Formula & Space group & Theory & Atomic volume [A^3/atom] \\
\hline
Ti$_{2}$Cr & Cmcm & PET-OMAD-S (machine-learned potential) & 14.5 \\